{"formula": "Sb2O3", "sg": "No. 63", "xc": "MACE-MPA-0 (machine-learned potential)", "remark": "doubtful: it includes the strain energy of another functional's geometry", "enthalpy of formation [eV/atom]": -1.2, "observed": "Sb4O6 (cubic, Fd-3m): formation enthalpy = -1409.2 kJ/mol (298 K)"}
{"formula": "CdZn7Se8", "sg": "P3m1", "xc": "r2SCAN-L", "remark": "doubtful: it includes the strain energy of another functional's geometry", "enthalpy of formation [eV/atom]": -0.8}
{"formula": "Ir8Ag", "sg": "No. 139", "xc": "rSCAN", "remark": "doubtful: it includes the strain energy of another functional's geometry", "enthalpy of formation [eV/atom]": 0.4}
{"formula": "CaAu4P2", "sg": "No. 166", "xc": "r2SCAN", "enthalpy of formation [eV/atom]": -0.3}
{"formula": "HfNb3CN2", "sg": "No. 44", "xc": "PET-OMAD-S (machine-learned potential)", "enthalpy of formation [eV/atom]": -1.1}
{"formula": "VTiNbS6", "sg": "No. 146", "xc": "r2SCAN+D3(BJ)", "remark": "doubtful: it includes the strain energy of another functional's geometry", "enthalpy of formation [eV/atom]": -1.3}
{"formula": "In5GaSb5As", "sg": "No. 156", "xc": "vdW-DF-cx", "enthalpy of formation [eV/atom]": -0.1}
{"formula": "K2LiSb", "sg": "No. 63", "xc": "r2SCAN", "enthalpy of formation [eV/atom]": -0.6}
{"formula": "NdVO3", "sg": "Pm-3m", "xc": "r2SCAN", "remark": "doubtful", "enthalpy of formation [eV/atom]": -3.2}
{"formula": "Sc3InGa2Al4P10", "sg": "C2", "xc": "HSE06", "enthalpy of formation [eV/atom]": -0.7}
{"formula": "SnMg4O5", "sg": "No. 139", "xc": "PBEsol", "enthalpy of formation [eV/atom]": -2.2}
{"formula": "Ge2SnSSe2", "sg": "No. 5", "case": "C2-type order, 56% pairs of dissimilar atoms", "xc": "LAK", "remark": "doubtful: it includes the strain energy of another functional's geometry", "enthalpy of formation [eV/atom]": -0.2}